| Crystal | Symmetry | System | Theory | Calculated bandgap energy [eV] |
|---|---|---|---|---|
| ordered Mg<sub>0.25</sub>Cd<sub>0.25</sub>Hg<sub>0.5</sub>Se | I-42m | +3% biaxial strain in the (110) plane, other dimensions held | HSE06 | 0.88 |
| ZrPt<sub>3</sub>TeSe<sub>7</sub> | P3m1 | at 1 GPa | HSE06 | 0.00 |
| Sn<sub>2</sub>InCo<sub>3</sub> | P4mm | - | r2SCAN+rVV10 | 0.00 |
| C2H6Hg2O6S2 | C2/c | at 4.5 GPa | HSEsol+SOC | 4.21 |